Simulation summary

LAK with a full core hole on r2SCAN geometries run on amorphous In-Ga-Zn oxide (In:Ga:Zn = 10:1:1), O atom (neighbours Ga at 1.84 Å (which has 4 O), Zn at 2.07 Å (5 O), In at 2.14 Å (5 O)), defect-free, quenched sample 5, 1 eV broadening, energy scale calibrated to ZnO's measured peak (remark: not checked against measurements; a learned potential made the glass) finished: peak cross-section of the O K-edge absorption (1st of 3 peaks) = 1.14 Mb, peak cross-section of the O K-edge absorption (2nd of 3 peaks) = 0.86 Mb, peak cross-section of the O K-edge absorption (3rd of 3 peaks) = 0.44 Mb
LAK with a full core hole on r2SCAN geometries run on a-In-Zn-O (cation ratio In:Zn = 1:2), O atom (neighbours Zn at 1.92 Å (which has 3 O), Zn at 1.93 Å (4 O), Zn at 1.97 Å (4 O), Zn at 2.13 Å (5 O); 3.31 Å from the defect) at an O vacancy (charge +2; the missing O was bonded to 1 In and 3 Zn; nearest metals Zn at 2.3 Å, In at 2.4 Å, Zn at 2.8 Å, Zn at 2.9 Å and Zn at 3.0 Å), convolved with a 1 eV broadening function, energies calibrated on the observed peak of ZnO (remark: not checked against measurements; a learned potential made the glass) finished: peak cross-section of the O K-edge absorption (1st of 3 peaks) = 0.98 Mb, peak cross-section of the O K-edge absorption (2nd of 3 peaks) = 0.75 Mb, peak cross-section of the O K-edge absorption (3rd of 3 peaks) = 0.36 Mb
r2SCAN with a full core hole run on a-In-Ga-O (cation ratio In:Ga = 1:5), O atom (neighbours Ga at 1.78 Å (which has 5 O), Ga at 1.78 Å (4 O); 3.88 Å from the defect) at an O vacancy (charge 0; the missing O was bonded to 2 In and 2 Ga; nearest metals Ga at 1.0 Å, Ga at 2.2 Å, In at 2.2 Å, In at 2.8 Å and Ga at 3.2 Å), convolved with a 1 eV broadening function, energies calibrated on the observed peak of ZnO (remark: not checked against measurements; a learned potential made the glass) finished: peak cross-section of the O K-edge absorption (1st of 3 peaks) = 0.93 Mb, peak cross-section of the O K-edge absorption (2nd of 3 peaks) = 0.92 Mb, peak cross-section of the O K-edge absorption (3rd of 3 peaks) = 0.44 Mb
r2SCAN with a full core hole run on a-In-Zn-O (cation ratio In:Zn = 1:5), O atom (neighbours Zn at 2.04 Å (which has 4 O), Zn at 2.06 Å (4 O), Zn at 2.07 Å (4 O), In at 2.36 Å (6 O), In at 2.52 Å (6 O)), pristine structure from quench run 5, 1 eV line broadening, absolute energy scale set by the measured peak of ZnO (remark: not checked against measurements; a learned potential made the glass) finished: peak cross-section of the O K-edge absorption (1st of 2 peaks) = 1.13 Mb, peak cross-section of the O K-edge absorption (2nd of 2 peaks) = 1.13 Mb
LAK with a full core hole on r2SCAN geometries run on amorphous InGaZnO4 of low density (4.75 g/cm³), mean spectrum of 64 random O atoms, defect-free, 1 eV broadening, energy scale calibrated to ZnO's measured peak (remark: not checked against measurements; a learned potential made the glass) finished: peak cross-section of the O K-edge absorption (the only peak) = 0.89 Mb
r2SCAN with a full core hole run on a-Ga-Zn-O (cation ratio Ga:Zn = 2:1), O atom (neighbours Ga at 1.80 Å (which has 4 O), Ga at 1.83 Å (4 O)), pristine structure from quench run 6, 1 eV line broadening, absolute energy scale set by the measured peak of ZnO (remark: not checked against measurements; a learned potential made the glass) finished: peak cross-section of the O K-edge absorption (1st of 2 peaks) = 1.19 Mb, peak cross-section of the O K-edge absorption (2nd of 2 peaks) = 0.90 Mb
r2SCAN with a full core hole run on amorphous oxide with a metal composition of In:Ga:Zn = 1:3:6, O atom (neighbours Zn at 1.89 Å (which has 4 O), Zn at 1.90 Å (4 O), Zn at 2.05 Å (4 O), Zn at 2.05 Å (4 O)), pristine structure from quench run 7, 1 eV line broadening, absolute energy scale set by the measured peak of ZnO (remark: not checked against measurements; a learned potential made the glass) finished: peak cross-section of the O K-edge absorption (1st of 3 peaks) = 1.14 Mb, peak cross-section of the O K-edge absorption (2nd of 3 peaks) = 0.87 Mb, peak cross-section of the O K-edge absorption (3rd of 3 peaks) = 0.57 Mb
LAK with a full core hole on r2SCAN geometries run on amorphous oxide with a metal composition of In:Ga:Zn = 2:1:2, O atom (neighbours Zn at 1.97 Å (which has 4 O), Zn at 2.09 Å (5 O), In at 2.10 Å (5 O), In at 2.18 Å (6 O)), pristine structure from quench run 7, 1 eV line broadening, absolute energy scale set by the measured peak of ZnO (remark: not checked against measurements; a learned potential made the glass) finished: peak cross-section of the O K-edge absorption (1st of 2 peaks) = 0.94 Mb, peak cross-section of the O K-edge absorption (2nd of 2 peaks) = 0.67 Mb
r2SCAN with half a core hole run on amorphous In-Ga oxide (In:Ga = 1:2), O atom (neighbours Ga at 1.98 Å (which has 5 O), In at 2.13 Å (5 O), Ga at 2.14 Å (6 O), In at 2.22 Å (6 O)), defect-free, quenched sample 2, 1 eV broadening, energy scale calibrated to ZnO's measured peak (remark: not checked against measurements; a learned potential made the glass) finished: peak cross-section of the O K-edge absorption (1st of 2 peaks) = 0.99 Mb, peak cross-section of the O K-edge absorption (2nd of 2 peaks) = 1.14 Mb
r2SCAN with half a core hole run on a-Ga-Zn-O (cation ratio Ga:Zn = 1:1), O atom (neighbours Ga at 1.92 Å (which has 4 O), Zn at 2.00 Å (4 O), Zn at 2.01 Å (4 O), Zn at 2.15 Å (4 O); 3.04 Å from the defect) at an O vacancy (charge 0; the missing O was bonded to 2 Ga and 1 Zn; nearest metals Ga at 1.7 Å, Zn at 1.9 Å, Ga at 2.9 Å, Ga at 3.0 Å and Ga at 3.6 Å), convolved with a 1 eV broadening function, energies calibrated on the observed peak of ZnO (remark: not checked against measurements; a learned potential made the glass; includes a lasting rearrangement of the glass) finished: peak cross-section of the O K-edge absorption (1st of 3 peaks) = 1.26 Mb, peak cross-section of the O K-edge absorption (2nd of 3 peaks) = 1.10 Mb, peak cross-section of the O K-edge absorption (3rd of 3 peaks) = 0.50 Mb
LAK with a full core hole on r2SCAN geometries run on a-Ga-Zn-O (cation ratio Ga:Zn = 5:1), O atom (neighbours Ga at 1.87 Å (which has 4 O), Ga at 1.87 Å (4 O), Ga at 1.92 Å (4 O)), pristine structure from quench run 8, 1 eV line broadening, absolute energy scale set by the measured peak of ZnO (remark: not checked against measurements; a learned potential made the glass) finished: peak cross-section of the O K-edge absorption (the only peak) = 1.80 Mb
r2SCAN with a full core hole run on a-In-Ga-O (cation ratio In:Ga = 2:1), O atom (neighbours In at 2.08 Å (which has 6 O), In at 2.11 Å (6 O), In at 2.14 Å (5 O), In at 2.32 Å (6 O)), pristine structure from quench run 2, 1 eV line broadening, absolute energy scale set by the measured peak of ZnO (remark: not checked against measurements; a learned potential made the glass) finished: peak cross-section of the O K-edge absorption (1st of 3 peaks) = 1.04 Mb, peak cross-section of the O K-edge absorption (2nd of 3 peaks) = 0.74 Mb, peak cross-section of the O K-edge absorption (3rd of 3 peaks) = 0.86 Mb
LAK with a full core hole on r2SCAN geometries run on amorphous oxide with a metal composition of In:Ga:Zn = 1:3:2, O atom (neighbours Ga at 1.83 Å (which has 4 O), Ga at 1.86 Å (4 O), Zn at 1.99 Å (4 O)), pristine structure from quench run 8, 1 eV line broadening, absolute energy scale set by the measured peak of ZnO (remark: not checked against measurements; a learned potential made the glass) finished: peak cross-section of the O K-edge absorption (1st of 3 peaks) = 1.12 Mb, peak cross-section of the O K-edge absorption (2nd of 3 peaks) = 0.89 Mb, peak cross-section of the O K-edge absorption (3rd of 3 peaks) = 0.47 Mb
r2SCAN with half a core hole run on amorphous oxide with a metal composition of In:Ga:Zn = 2:1:3, O atom (of a hydroxyl; neighbours Ga at 2.00 Å (which has 5 O), Zn at 2.04 Å (4 O), In at 2.35 Å (6 O); H at 0.974 Å; 0.97 Å from the defect) at interstitial H (charge +1; as a hydroxyl; nearest metals Ga at 2.4 Å, In at 2.5 Å, Zn at 2.6 Å, Zn at 2.7 Å and In at 3.2 Å), convolved with a 1 eV broadening function, energies calibrated on the observed peak of ZnO (remark: not checked against measurements; a learned potential made the glass; includes a lasting rearrangement of the glass) finished: peak cross-section of the O K-edge absorption (1st of 4 peaks) = 1.01 Mb, peak cross-section of the O K-edge absorption (2nd of 4 peaks) = 0.96 Mb, peak cross-section of the O K-edge absorption (3rd of 4 peaks) = 0.95 Mb, peak cross-section of the O K-edge absorption (4th of 4 peaks) = 0.91 Mb
r2SCAN with half a core hole run on amorphous oxide with a metal composition of In:Ga:Zn = 1:2:1, O atom (neighbours Ga at 2.00 Å (which has 6 O), Zn at 2.02 Å (4 O), In at 2.19 Å (6 O), In at 2.19 Å (5 O)), pristine structure from quench run 8, 1 eV line broadening, absolute energy scale set by the measured peak of ZnO (remark: not checked against measurements; a learned potential made the glass) finished: peak cross-section of the O K-edge absorption (1st of 4 peaks) = 0.94 Mb, peak cross-section of the O K-edge absorption (2nd of 4 peaks) = 1.14 Mb, peak cross-section of the O K-edge absorption (3rd of 4 peaks) = 1.18 Mb, peak cross-section of the O K-edge absorption (4th of 4 peaks) = 0.33 Mb
r2SCAN with half a core hole run on amorphous Ga2O3 (a-Ga2O3), O atom (neighbours Ga at 1.84 Å (which has 4 O), Ga at 1.86 Å (4 O), Ga at 1.98 Å (3 O); 2.16 Å from the defect) at an O vacancy (charge 0; the missing O was bonded to 3 Ga; nearest metals Ga at 1.4 Å, Ga at 1.6 Å, Ga at 2.3 Å, Ga at 3.1 Å and Ga at 3.6 Å), convolved with a 1 eV broadening function, energies calibrated on the observed peak of ZnO (remark: not checked against measurements; a learned potential made the glass) finished: peak cross-section of the O K-edge absorption (1st of 3 peaks) = 1.30 Mb, peak cross-section of the O K-edge absorption (2nd of 3 peaks) = 1.05 Mb, peak cross-section of the O K-edge absorption (3rd of 3 peaks) = 0.51 Mb